Ba3Mo2O9 (space group R-3c, #167); DFT-HSE06; calculated lowest direct bandgap 4.27 eV; calculated E_g^SOC 4.21 eV
AgSiF5 (space group C2/c, #15); DFT-r2SCAN; calculated lowest direct bandgap 3.77 eV